gas-phase reaction Rh(dmap)3 + NH3 → Rh(NH2)(dmap)2 + Hdmap, dmap: 1-dimethylamino-2-propoxo by ωB97M-V//PBE0-D3(BJ) (remark: not checked against measurements) → ΔH(298 K) of reaction 73.3 kJ mol⁻¹, Gibbs free energy change of the reaction at 298 K and 1 bar 45 kJ mol⁻¹, Gibbs free energy change of the reaction at 500 K and 1 bar 28 kJ mol⁻¹, Gibbs free energy change of the reaction at 700 K and 1 bar 11 kJ mol⁻¹
gas-phase reaction GaCl2(NHiPr) → GaHCl2 + HN=CMe2 by ωB97M-V//PBE0-D3(BJ) (remark: not checked against measurements) → ΔH(298 K) of reaction 112.2 kJ mol⁻¹, Gibbs free energy change of the reaction at 298 K and 1 bar 61 kJ mol⁻¹, Gibbs free energy change of the reaction at 500 K and 1 bar 24 kJ mol⁻¹, Gibbs free energy change of the reaction at 700 K and 1 bar -13 kJ mol⁻¹
oxidative addition RhCl(PF3)(g) + H2(g) → RhH2Cl(PF3)(g) by ωB97M-V//ωB97X-D3(BJ) (remark: this method missed its lab check on transition metals' reaction enthalpies) → molar reaction enthalpy ΔrH at T = 298 K -111.7 kJ mol⁻¹, Gibbs free energy of the products relative to the reactants at 100 °C and 1 bar -67.0 kJ mol⁻¹, Gibbs free energy of the products relative to the reactants at 200 °C and 1 bar -54.7 kJ mol⁻¹, Gibbs free energy of the products relative to the reactants at 300 °C and 1 bar -42.4 kJ mol⁻¹, Gibbs free energy of the products relative to the reactants at 400 °C and 1 bar -30.0 kJ mol⁻¹
the gas-phase reaction Ge(NEt2)4 + H2S → Ge(NEt2)3(SH) + HNEt2 by ωB97M(2)//PBE0-D3(BJ) (remark: not checked against measurements) → ΔH(298 K) of reaction -40.4 kJ mol⁻¹